Computed values

SnSiO4 in I41md was studied in SevenNet-l3i5 (machine-learned potential) (remark: doubtful: the cell and its end members may not have kept one structure), where its energy of mixing from SiO2 and SnO2 in the P42/mnm structure equals 134.3 meV/atom.